Computed values

formula	symmetry	case	functional	remark	result
Si	Fd-3m	Cr substituting for Si at an undissociated 60° dislocation, Burgers vector 1/2⟨110⟩, line along ⟨110⟩, glide plane (111), core structure: glide set, with a 5/7 ring and its core atoms paired along the line, one defect per 15.4 Å of line	HSE06 on r2SCAN geometries	the same calculation in r2SCAN missed its lab check	binding energy to the dislocation (positive if they attract, Fermi level 0.23 eV above the valence band) 1.43 eV; binding energy to the dislocation (positive if they attract, Fermi level 0.73 eV above the valence band) 1.43 eV
HfO₄Zr	P-1	Ptᵢ, chemically ordered alloy	DD-RSH-CAM	a further charge may be stable; a lower state may be missing; this method missed its lab check	highest stable charge 4 e; lowest stable charge -2 e
reaction cyclo[C(CH₃)CH₂CH₂CHCH]* → MeCpH* + H* on Ir(100)	-	MeCpH: 1-methylcyclopentadiene	optB88-vdW//rev-vdW-DF2	the same calculation in rev-vdW-DF2 missed its lab check	activation barrier from the adsorbed reactant 0.17 eV
HfF₄ (100)	-	ligand transfer F* + HCOOH → HCOO* + HF, which hands HCOO to a top Hf atom (originally bonded to 6 F), in-plane supercell area: 1.52 nm2	transition-state theory on r2SCAN+rVV10	this method missed its lab check on barriers; the products lie above the transition state	log10 of the rate constant of crossing the barrier in s⁻¹ (from the adsorbed state, 150 °C) -1.0; log10 of the rate constant of crossing the barrier in s⁻¹ (from the adsorbed state, 250 °C) 1.6; log10 of the rate constant of crossing the barrier in s⁻¹ (from the adsorbed state, 350 °C) 3.3
aqueous Si-O scission with HF₂⁻ as the etching species (SiF₃-OSi(OH)₃ cluster for SiO₂)	-	2 additional explicit H₂O, etchant at 1 mol L⁻¹, associative reaction path	ωB97M-V/C-PCM//B3LYP-D4	this method missed its lab check; in ωB97M-V/SMD it lies below a neighboring minimum, so is no barrier from that side	Gibbs energy of the third transition state relative to the separated reactants (H transfer, 25 °C) -31.2 kJ/mol
Mo	Im-3m	cleavage along a (100) plane doped with Cr at Mo sites, Cr areal density 2.52 nm⁻², i.e. 1 per 4 in-plane primitive cells, uncharged cell, interlayer spacing 1.58 Å at the cut	r2SCAN	not checked against measurements; r2SCAN probably overstates the clean faces' magnetism	relaxed work of separation (both faces together) 6.41 J/m²
gaseous Si3H8	-	name: trisilane	binary-encounter-Bethe (BEB) theory on Hartree-Fock orbitals with an ωB97M-V threshold	this method missed its lab check	peak total electron-impact ionization cross section 12.9 Å²
single layer of SnS-type GeS	-	at -2% strain along the zigzag axis with the other axis held, in a form that is relaxed from a start with the two planes slid opposite ways, and the metals close together between the chalcogens, on the polar form's lattice	LDA	not checked against measurements; the gap closes, so it's sensitive to the k-mesh	energy relative to the polar form 97.35 meV per 4-atom cell